First-principles data

CuSe₆F₂ in P1̄ by r²SCAN+rVV10 -> n(Cu 3d) per atom summed over filled states 9.3, occupied Cu 3d band center relative to the valence band maximum -2.79 eV, n(Se 4p) per atom summed over filled states 3.8, occupied Se 4p band center relative to the valence band maximum -3.17 eV, n(F 2p) per atom summed over filled states 5.7, occupied F 2p band center relative to the valence band maximum -4.12 eV
L21 PrCu₂In by r²SCAN -> Bader volume averaged over Pr sites 19.7 Å^3, Bader volume averaged over Cu sites 17.7 Å^3, Bader volume averaged over In sites 22.7 Å^3
ScHf₃Sn₂C₂ in P3m1 by r²SCAN -> electric field gradient (EFG) Vzz at scandium nuclei 1.46 ×10²¹ V/m², EFG asymmetry (Sc) 0.00, abs(CQ) for Sc 7.74 MHz, max. NQR freq. (Sc) 1.66 MHz
In2VBr5 in Fmm2 by r²SCAN+U+rVV10 shifted to the HSE06 gap -> calculated E_onset − Eg 0.21 eV, E_onset (direct absorption, α = 10/μm) 3.77 eV, α at 589 nm (direct transitions only) 0.00 per μm, limiting efficiency of a 0.5-micrometre-thick solar cell based on the direct absorption spectrum 10.9 %
C6H16I4N2Pb in P21/c by r²SCAN+rVV10 -> in-plane electron effective mass 0.31 m_e, density-of-states mass of conduction electrons 2.1 m_e, Nc at 300 K 7.6e+19 cm⁻³, gap to the next-higher conduction band 0.00 eV, mh* 0.68 m_e, in-plane hole mass 0.46 m_e
Ba2Ac2Fe4O11 in Cmmm, 57Fe Mössbauer spectrum by r²SCAN -> mean IS (rel. to alpha-iron) 0.46 mm/s
Ti₂Nb₃Mo₂ in C2/m by r²SCAN -> absorption cross section per unit volume of a small sphere in water from 400 to 700 nm 12 μm²/μm³, absorption cross section per unit volume of a small sphere in water from 700 to 1350 nm 3.7 μm²/μm³
Hf₂FeNi in P4/mmm by r²SCAN -> electric field gradient (EFG) Vzz at hafnium nuclei 3.01 ×10²¹ V/m², EFG asymmetry (Hf) 0.00, abs(CQ) for Hf 245 MHz, max. NQR freq. (Hf) 52.5 MHz, electric field gradient (EFG) Vzz at iron nuclei 1.08 ×10²¹ V/m², EFG asymmetry (Fe) 0.00
Sr₃Rh₇Si₂ in R3̄m by r²SCAN -> n(Rh 4d) per atom summed over filled states 8.5, Rh 4d-band center vs. EF (occupied states) -2.30 eV, n(Si 3p) per atom summed over filled states 2.6, Si 3p-band center vs. EF (occupied states) -4.28 eV
ZrNbCo in Fddd by r²SCAN -> Bader volume averaged over Zr sites 15.6 Å^3, Bader volume averaged over Nb sites 18.1 Å^3, Bader volume averaged over Co sites 16.1 Å^3
CaAg2HgBr6 in R3 by r²SCAN+rVV10 -> in-plane (ab) hole effective mass 1.9 m_e, hole effective mass along the c axis 1.4 m_e
Zn₂GeSiAs₄ in I4̄ by HSE06 -> calculated direct band gap 1.52 eV, calculated band gap with SOC 1.34 eV
Rb₃Li₂HgF₈ in P3̄m1 by r²SCAN -> local magnetic moment on Hg 0.22 μ_B
Y₅Tl₄In in P4/mmm by r²SCAN -> μ_0M_s 0.003 T, spin polarization at the Fermi level -3 %
CaSnTeO₆ in P3̄1c by r²SCAN -> average net Bader charge per Ca atom 1.69 e, average net Bader charge per Sn atom 2.57 e, average net Bader charge per Te atom 3.42 e, average net Bader charge per O atom -1.28 e
Mg₂Ag₃Sn₂ in Immm by r²SCAN (remark: metallic, and in good metals electrons carry most of the heat) -> ratio of bulk to shear moduli (K/G) 3.39, longitudinal speed of sound 3.64 km/s, transverse acoustic velocity 1.67 km/s, mean sound velocity vm 1.89 km/s, Debye temp. 203 K, glass limit of κ_lat 0.51 W/(m K)
Ca2PdCu4As3 in P-4m2 by r²SCAN -> average net Bader charge per Ca atom 1.44 e, average net Bader charge per Pd atom -0.48 e, average net Bader charge per Cu atom 0.04 e, average net Bader charge per As atom -0.85 e
CsH₂Br₃ in C2/c by r²SCAN+rVV10 -> second-order elastic constant C11 26.1 GPa, second-order elastic constant C12 13.5 GPa, second-order elastic constant C13 5.2 GPa, second-order elastic constant C22 17.8 GPa, second-order elastic constant C23 6.6 GPa, second-order elastic constant C33 17.8 GPa
PdAu₂Bi₂ in C2/m by r²SCAN -> N(EF) with SOC 0.42 per eV per atom
MoPdPt₆ in P4/mmm by r²SCAN -> plasma frequency 4.25 eV, rms band velocity at the Fermi level 3.59 ×10⁵ m/s, product of resistivity and mean free path 11.3 ×10⁻¹⁶ Ω m², ωp,min 2.57 eV, maximum Drude plasma frequency 4.88 eV, resistivity scaling figure of merit ρλ for the best axis 8.82 ×10⁻¹⁶ Ω m²
ZrNiSi2 in Immm by r²SCAN -> cell volume per atom 14.7 Å³/atom
LiBe₂PH₂ in P2₁/m by r²SCAN -> r2SCAN band gap before spin-orbit correction 3.38 eV
C11H14Cl2F4N2OOs in P-1 by r²SCAN+rVV10 -> binding energy per atom relative to free atoms (SOC included) 4.61 eV per atom
BaZn₂F₆ in P3̄1m by r²SCAN -> average net Bader charge per Ba atom 1.77 e, average net Bader charge per Zn atom 1.51 e, average net Bader charge per F atom -0.80 e
LaCo₂Sn₂ in C2/m by r²SCAN -> N(EF) with SOC 0.52 per eV per atom
CeAuSb₂ in P4/nmm by r²SCAN+rVV10 -> n(Sb 5s) per atom summed over filled states 1.6, Sb 5s-band center vs. EF (occupied states) -9.41 eV, n(Sb 5p) per atom summed over filled states 3.4, Sb 5p-band center vs. EF (occupied states) -2.91 eV
LiLaGe in P-62m by r²SCAN -> abs(CQ) for La 64.1 MHz, max. NQR freq. (La) 13.7 MHz
SrCu2In3 in P6/mmm by r²SCAN -> electric field gradient (EFG) Vzz at strontium nuclei 2.87 ×10²¹ V/m², EFG asymmetry (Sr) 0.00, abs(CQ) for Sr 21.2 MHz, max. NQR freq. (Sr) 3.53 MHz, electric field gradient (EFG) Vzz at copper nuclei -0.51 ×10²¹ V/m², EFG asymmetry (Cu) 0.00
Ge(SO₄)₂·2H₂O in P2₁/c by r²SCAN+rVV10 shifted to the HSE06 gap -> RI at 589 nm (24° from the c axis) 1.63, refractive index nb at 589 nm 1.66, principal refractive index at 589 nm (42° from a) 1.67
KFeAs₂O₇ in P1̄ by r²SCAN+U -> second-order elastic constant C44 27.1 GPa, second-order elastic constant C55 44.7 GPa, second-order elastic constant C66 29.2 GPa, second-order elastic constant C14 4.5 GPa, second-order elastic constant C15 -4.0 GPa, second-order elastic constant C16 1.1 GPa
Rh₃Zn₂Si in Cmmm by r²SCAN -> E_f -0.70 eV per atom
K₃Ir(CN)₆ in Pbcn by r²SCAN -> electron effective mass along [010] 1.9 m_e, effective electron mass in the c direction 3.5 m_e, electron effective mass me* along the a direction 4.0 m_e